{"formula": "TbScS3", "sg": "Pnma", "xc": "Boltzmann equation in r²SCAN+rVV10", "coherence fraction κ_C/(κ_P + κ_C) at 300 K in vdW-corrected r2SCAN [%]": 12.1, "ratio of κ_L in the most conductive direction to that in the least conductive at 300 K (Boltzmann transport, r²SCAN)": 1.17, "r2SCAN BTE phonon thermal conductivity κ_ph in the direction of poorest heat conduction at 300 K [W m-1 K-1]": 2.21, "average frequency-normalised phonon broadening at 300 K from r2SCAN including dispersion interactions [%]": 2.1, "orientation-averaged phonon thermal conductivity at 300 K from r²SCAN Boltzmann transport calculations [W m-1 K-1]": 2.39}
{"formula": "AgCdInSe3", "sg": "Cm", "xc": "Boltzmann equation in r²SCAN+rVV10", "coherence fraction κ_C/(κ_P + κ_C) at 300 K in vdW-corrected r2SCAN [%]": 12.79, "ratio of κ_L in the most conductive direction to that in the least conductive at 300 K (Boltzmann transport, r²SCAN)": 1.61, "r2SCAN BTE phonon thermal conductivity κ_ph in the direction of poorest heat conduction at 300 K [W m-1 K-1]": 0.63, "average frequency-normalised phonon broadening at 300 K from r2SCAN including dispersion interactions [%]": 5.3, "orientation-averaged phonon thermal conductivity at 300 K from r²SCAN Boltzmann transport calculations [W m-1 K-1]": 0.78}
{"formula": "CuInTeS", "sg": "I212121", "xc": "Boltzmann equation in r²SCAN+rVV10", "coherence fraction κ_C/(κ_P + κ_C) at 300 K in vdW-corrected r2SCAN [%]": 1.45, "ratio of κ_L in the most conductive direction to that in the least conductive at 300 K (Boltzmann transport, r²SCAN)": 1.33, "r2SCAN BTE phonon thermal conductivity κ_ph in the direction of poorest heat conduction at 300 K [W m-1 K-1]": 4.57, "average frequency-normalised phonon broadening at 300 K from r2SCAN including dispersion interactions [%]": 1.9, "orientation-averaged phonon thermal conductivity at 300 K from r²SCAN Boltzmann transport calculations [W m-1 K-1]": 5.48}
{"formula": "LaSc3Te6", "sg": "P21/m", "xc": "Boltzmann equation in r²SCAN+rVV10", "coherence fraction κ_C/(κ_P + κ_C) at 300 K in vdW-corrected r2SCAN [%]": 10.17, "ratio of κ_L in the most conductive direction to that in the least conductive at 300 K (Boltzmann transport, r²SCAN)": 2.25, "r2SCAN BTE phonon thermal conductivity κ_ph in the direction of poorest heat conduction at 300 K [W m-1 K-1]": 1.20, "average frequency-normalised phonon broadening at 300 K from r2SCAN including dispersion interactions [%]": 1.8, "orientation-averaged phonon thermal conductivity at 300 K from r²SCAN Boltzmann transport calculations [W m-1 K-1]": 1.87}
{"formula": "Ag2CdSnTe4", "sg": "I-42m", "xc": "Boltzmann equation in r²SCAN+rVV10", "coherence fraction κ_C/(κ_P + κ_C) at 300 K in vdW-corrected r2SCAN [%]": 10.07, "ratio of κ_L in the most conductive direction to that in the least conductive at 300 K (Boltzmann transport, r²SCAN)": 1.20, "r2SCAN BTE phonon thermal conductivity κ_ph in the direction of poorest heat conduction at 300 K [W m-1 K-1]": 0.83, "average frequency-normalised phonon broadening at 300 K from r2SCAN including dispersion interactions [%]": 5.1, "orientation-averaged phonon thermal conductivity at 300 K from r²SCAN Boltzmann transport calculations [W m-1 K-1]": 0.94}
{"formula": "TlGe3SbTe5", "sg": "R3m", "xc": "Boltzmann equation in r²SCAN+rVV10", "coherence fraction κ_C/(κ_P + κ_C) at 300 K in vdW-corrected r2SCAN [%]": 28.8, "ratio of κ_L in the most conductive direction to that in the least conductive at 300 K (Boltzmann transport, r²SCAN)": 2.00, "r2SCAN BTE phonon thermal conductivity κ_ph in the direction of poorest heat conduction at 300 K [W m-1 K-1]": 0.53, "average frequency-normalised phonon broadening at 300 K from r2SCAN including dispersion interactions [%]": 3.8, "orientation-averaged phonon thermal conductivity at 300 K from r²SCAN Boltzmann transport calculations [W m-1 K-1]": 0.88}
{"formula": "BaTh2S5", "sg": "P21/c", "xc": "Boltzmann equation in r²SCAN+rVV10", "coherence fraction κ_C/(κ_P + κ_C) at 300 K in vdW-corrected r2SCAN [%]": 9.61, "ratio of κ_L in the most conductive direction to that in the least conductive at 300 K (Boltzmann transport, r²SCAN)": 1.15, "r2SCAN BTE phonon thermal conductivity κ_ph in the direction of poorest heat conduction at 300 K [W m-1 K-1]": 2.08, "average frequency-normalised phonon broadening at 300 K from r2SCAN including dispersion interactions [%]": 1.8, "orientation-averaged phonon thermal conductivity at 300 K from r²SCAN Boltzmann transport calculations [W m-1 K-1]": 2.25}
{"formula": "lanthanum oxyiodide", "sg": "P4/nmm", "xc": "Boltzmann equation in r²SCAN+rVV10", "coherence fraction κ_C/(κ_P + κ_C) at 300 K in vdW-corrected r2SCAN [%]": 1.05, "κ_lat anisotropy (most conductive over least conductive direction) at T = 300 K in r2SCAN with a dispersion correction": 7.42, "κ_lat along the lowest-conductivity axis (T = 300 K, r2SCAN+rVV10) [W m-1 K-1]": 1.15, "average frequency-normalised phonon broadening at 300 K from r2SCAN including dispersion interactions [%]": 1.55, "mean lattice contribution to the thermal conductivity at 300 K in r2SCAN (r2SCAN+vdW for layered and chain materials) [W m-1 K-1]": 6.06}
{"formula": "lutetium oxybromide", "sg": "P4/nmm", "xc": "Boltzmann equation in r²SCAN+rVV10", "coherence fraction κ_C/(κ_P + κ_C) at 300 K in vdW-corrected r2SCAN [%]": 2.00, "κ_lat anisotropy (most conductive over least conductive direction) at T = 300 K in r2SCAN with a dispersion correction": 10.45, "κ_lat along the lowest-conductivity axis (T = 300 K, r2SCAN+rVV10) [W m-1 K-1]": 0.74, "average frequency-normalised phonon broadening at 300 K from r2SCAN including dispersion interactions [%]": 1.87, "mean lattice contribution to the thermal conductivity at 300 K in r2SCAN (r2SCAN+vdW for layered and chain materials) [W m-1 K-1]": 5.43}
{"formula": "CsNdCdTe3", "sg": "Cmcm", "xc": "Boltzmann equation in r²SCAN+rVV10", "coherence fraction κ_C/(κ_P + κ_C) at 300 K in vdW-corrected r2SCAN [%]": 8.13, "ratio of κ_L in the most conductive direction to that in the least conductive at 300 K (Boltzmann transport, r²SCAN)": 3.52, "r2SCAN BTE phonon thermal conductivity κ_ph in the direction of poorest heat conduction at 300 K [W m-1 K-1]": 0.40, "average frequency-normalised phonon broadening at 300 K from r2SCAN including dispersion interactions [%]": 2.4, "orientation-averaged phonon thermal conductivity at 300 K from r²SCAN Boltzmann transport calculations [W m-1 K-1]": 0.91}
{"formula": "CuHg2AlS4", "sg": "I-4", "xc": "Boltzmann equation in r²SCAN+rVV10", "coherence fraction κ_C/(κ_P + κ_C) at 300 K in vdW-corrected r2SCAN [%]": 15.59, "ratio of κ_L in the most conductive direction to that in the least conductive at 300 K (Boltzmann transport, r²SCAN)": 1.02, "r2SCAN BTE phonon thermal conductivity κ_ph in the direction of poorest heat conduction at 300 K [W m-1 K-1]": 0.75, "average frequency-normalised phonon broadening at 300 K from r2SCAN including dispersion interactions [%]": 4.6, "orientation-averaged phonon thermal conductivity at 300 K from r²SCAN Boltzmann transport calculations [W m-1 K-1]": 0.76}
{"formula": "rocksalt manganese(II) telluride", "xc": "Boltzmann equation in r²SCAN+rVV10", "coherence fraction κ_C/(κ_P + κ_C) at 300 K in vdW-corrected r2SCAN [%]": 4.16, "average frequency-normalised phonon broadening at 300 K from r2SCAN including dispersion interactions [%]": 5.0}